the gas-phase ligand exchange Ru(Me-amd)2(CO)2 + SiH2Cl2 → Ru(Me-amd)Cl(CO)2 + SiH2ClN(C(CH3)(NCH3))(CH3), Me-amd: N,N'-dimethylacetamidinate by ωB97X-D3(BJ) => r(Si–N) for the bond formed in the second product 1.79 Å, Mayer bond order of the new Si-N bond in the second product 1.37, q_Hirshfeld(Si) in product 2 0.33 e